Within SevenNet-l3i5 (machine-learned potential), TiN ([111] axis strained by +2%, remaining dimensions unchanged) is found to have a strain energy per atom of 5.417 meV/atom and a uniaxial stress (+ tensile, − compressive) of 9.002 GPa.
NaNCO (R3m, no. 160) (+2% biaxial strain in (11-20), no Poisson relaxation) was studied in PET-OMat-S (machine-learned potential), where its strain energy per atom equals 2.687 meV/atom and its mean in-plane normal stress in the tension-positive convention equals 1.354 GPa.